Simulation summary

compound; system; method; remark; result
InGaZnO4 in the amorphous state; "Ga atom (bonded to 5 O; 3.80 Å from the defect) at interstitial H (charge -1; as H on metal; nearest metals Zn at 1.6 Å, Ga at 1.7 Å, Zn at 3.0 Å, Zn at 3.2 Å and Ga at 3.3 Å)"; HSE06 on r²SCAN geometries; "such values missed their lab check; a learned potential made the glass; usually not the lowest form at this charge"; ⁷¹Ga quadrupole coupling C_Q (eQV_zz/h) 8.3 MHz
amorphous Ga2O3; Ga atom (bonded to 4 O at 1.77 to 2.00 Å), defect-free, quenched sample 4; r2SCAN; "such values missed their lab check; a learned potential made the glass"; "⁷¹Ga quadrupole coupling C_Q (eQV_zz/h) -32.9 MHz; quadrupole asymmetry parameter η 0.67"